DFT results

We ran r2SCAN+rVV10 on the band of the symmetric C-H stretch of CH3 bonded to N (4 modes per cell) at the reacting site after the step Si-H* + HfCp(NMe2)3 → Si-Hf(C5H5)(NMe2)2* + HNMe2 on H-passivated Si(100)-2×1 surface made up of H–Si–Si–H dimers (computational cell 1.2 nm² in area) (remark: the product may have lower forms) and found that its intensity-weighted ⟨ν̃_harm⟩ is 2936 cm^-1, its ν_anh (Morse estimate) is 2801 cm^-1 and its harmonic band position after H → D exchange is 2109 cm^-1.
We ran HSE06 at r2SCAN's lattice on the complex formed by interstitial sodium and a substitutional boron impurity at the silicon site in α-quartz silicon dioxide (P3₂21) (charge 0, C1 symmetry, local vibrational mode: the highest of 3, mostly of atoms other than the defect's B, in a phonon gap) (remark: its lab check passed, but had no case like this) and found that its vibrational frequency in the harmonic approximation is 1003 cm^-1.